single Ir atom on freestanding pristine monolayer 1H-NbS₂ (at its most stable site) was studied in rev-vdW-DF2 (remark: counted from atoms that the guest has pushed), where its magnitude of z relative to the sheet midplane equals 1.71 Å.
Within r2SCAN+rVV10, one Ir atom on free-standing graphene with a single C vacancy under 4% biaxial tensile strain (at its landing site) (remark: this method missed its lab check) is found to have a magnitude of z relative to the sheet midplane of 0.98 Å.
Ag adatom on free-standing single-layer 1H-MoS₂ under 6% biaxial tensile strain, with one S vacancy in the top face and one in the bottom face as close as possible (at its landing site) was studied in r2SCAN+rVV10 (remark: this method missed its lab check), where its magnitude of z relative to the sheet midplane equals 1.94 Å.
Within r2SCAN+rVV10, an Ru adatom on substrate-free graphene with a 5/7-ring tilt grain boundary of misorientation 21.8° (TS for passing through the sheet) is found to have a magnitude of z relative to the sheet midplane of 0.18 Å, a Bader charge of Ru of 0.85 e, a Hirshfeld-partitioned spin magnetization on Ru of 0.54 μB, a spin moment of the whole cell (N↑ − N↓) of 1 μB, a shortest ruthenium–carbon distance of 1.84 Å and an energy required to deform the sheet of 10.13 eV.